Simulation summary

Crystal; Symmetry; System; expt.; Theory; Result
geikielite (MgTiO3); R-3, No. 148; -; thermal conductivity = 6.7 W/(m K) (ceramic, 298 K, 1.7% porosity); Boltzmann equation in r2SCAN; "share of the lattice thermal conductivity that is tunnelling between modes at 300 K by the Boltzmann equation in r2SCAN 5.00 %; ratio of the best direction's lattice thermal conductivity to the worst's at 300 K by the Boltzmann equation in r2SCAN 1.08; lattice thermal conductivity in its worst direction at 300 K by the Boltzmann equation in r2SCAN 11.33 W/(m K); mean width of the phonons, as a share of their frequency, at 300 K by the Boltzmann equation in r2SCAN 1.80 %; mean lattice thermal conductivity at 300 K by the Boltzmann equation in r2SCAN 11.95 W/(m K); mean lattice thermal conductivity in r2SCAN at 300 K in grains of 20 nm 4.84 W/(m K)"
MgTlIn; P-62m, No. 189; -; -; Meep, on r2SCAN; "wire-grid extinction ratio at 193 nm -0.7 dB; wire-grid transmittance at 193 nm 27 %"
Bi2MgTe4; R-3m; temperature: 900, bands: hse06, doping: 20; -; Boltzmann transport in two models of scattering (r2SCAN's bands fitted to HSE06's, with spin-orbit coupling); two-signed Seebeck coefficient at 900 K 0.0 μV/K
Bi2ScS4Br; Pnma, No. 62; (100) facet; -; r2SCAN+rVV10; surface energy 0.4 J/m2